Calculations on a Pb-for-Ga substitution (Pb_Ga) in ordered Ga0.5Al0.5As0.5Sb0.5 in Pmm2, no. 25 (1 in 8) with MACE-MPA-0 (machine-learned potential) yield a substitution energy E_sub of 1.04 eV.